Computed values

* NaAuTe (P21/m): HSE06 with spin-orbit coupling ΔE$_g$ (smallest vertical gap minus band gap, HSE06 with SOC) 0.26 eV, HSE06 energy gap without minus with spin-orbit interaction 0.08 eV
* ordered PtSe$_{0.5}$S$_{0.5}$ (P$\bar{4}$m2): HSE06 with spin-orbit coupling ΔE$_g$ (smallest vertical gap minus band gap, HSE06 with SOC) 0.00 eV, HSE06 energy gap without minus with spin-orbit interaction -0.01 eV
* PbLa$_2$S$_4$ (I$\bar{4}$2d): HSE06 with spin-orbit coupling ΔE$_g$ (smallest vertical gap minus band gap, HSE06 with SOC) 0.27 eV, HSE06 energy gap without minus with spin-orbit interaction 0.25 eV
* GaAsBr (P$\bar{3}$m1): HSE06 with spin-orbit coupling ΔE$_g$ (smallest vertical gap minus band gap, HSE06 with SOC) 0.03 eV, HSE06 energy gap without minus with spin-orbit interaction 0.14 eV
* KAu$_2$As (P4/nmm): HSE06 with spin-orbit coupling ΔE$_g$ (smallest vertical gap minus band gap, HSE06 with SOC) 0.05 eV, HSE06 energy gap without minus with spin-orbit interaction 0.13 eV
* TlScTe$_2$ (P6$_3$/mmc): HSE06 with spin-orbit coupling ΔE$_g$ (smallest vertical gap minus band gap, HSE06 with SOC) 1.11 eV, HSE06 energy gap without minus with spin-orbit interaction 0.35 eV
* SnS (Ama2): HSE06 with spin-orbit coupling ΔE$_g$ (smallest vertical gap minus band gap, HSE06 with SOC) 0.38 eV, HSE06 energy gap without minus with spin-orbit interaction 0.02 eV
* HfSeS$_2$ (Pm): HSE06 with spin-orbit coupling ΔE$_g$ (smallest vertical gap minus band gap, HSE06 with SOC) 0.35 eV, HSE06 energy gap without minus with spin-orbit interaction 0.05 eV
* MgZrS$_2$ (P6$_3$/mmc): HSE06 with spin-orbit coupling ΔE$_g$ (smallest vertical gap minus band gap, HSE06 with SOC) 0.74 eV, HSE06 energy gap without minus with spin-orbit interaction 0.03 eV
* K2CuAs (Cmcm): HSE06 with spin-orbit coupling ΔE$_g$ (smallest vertical gap minus band gap, HSE06 with SOC) 0.15 eV, HSE06 energy gap without minus with spin-orbit interaction 0.00 eV
* LuOI (P4/nmm): HSE06 with spin-orbit coupling ΔE$_g$ (smallest vertical gap minus band gap, HSE06 with SOC) 0.17 eV, HSE06 energy gap without minus with spin-orbit interaction 0.22 eV
* Pd$_2$HgP$_2$S$_2$ (P2$_1$/c): HSE06 with spin-orbit coupling ΔE$_g$ (smallest vertical gap minus band gap, HSE06 with SOC) 0.51 eV, HSE06 energy gap without minus with spin-orbit interaction -0.03 eV